Simulation summary

Compound & Theory & Remark & Energy of the defect at the boundary minus that of the same defect in bulk TaN [eV] \\
\hline
diffusion of the N vacancy along the Σ7 (21-30) twin boundary in WC-type TaN & DFT (r2SCAN) & not checked against measurements & -2.96 \\